{"compound": "FeLuSi", "space_group": "#63", "method": "LDA", "remark": "doubtful: it includes the strain energy of another functional's geometry", "energy of formation [eV per atom]": -0.66}
{"compound": "Al3CuAg2Mo2", "space_group": "#99", "method": "LDA", "remark": "doubtful: it includes the strain energy of another functional's geometry", "energy of formation [eV per atom]": 0.10}